Computed values

* orthorhombic TaNbCS in Imm2, No. 44: SevenNet-0 (machine-learned potential) E_f -0.59 eV atom⁻¹
* SnSSe, sheet: PET-MAD-S 1.6+D3(BJ) (machine-learned potential) E_f -0.43 eV atom⁻¹
* hexagonal W-Al compound WAl5 in P6_322, No. 182: DFT (PBEsol) E_f -0.16 eV atom⁻¹
* hexagonal ordered LaBr1.5Cl1.5 in P-6, No. 174, 3 + 3 superlattice: MACE-MPA-0 (machine-learned potential) E_f -2.38 eV atom⁻¹